Calculated properties

compound; system; theory; remark; passivation reaction energy (negative if exothermic) exchanging atoms with black P and Ge (Fermi level at mid-gap of Si0.25Ge0.75) [eV]
Ge dangling bond (backed by two Si and one Ge) with P in place of the Ge near the interface of SiO2 on relaxed Si0.25Ge0.75(001); depth in Si0.25Ge0.75 = 1.4 Å, relative to interface 1; HISS; "one site in one model; not checked against measurements"; -1.08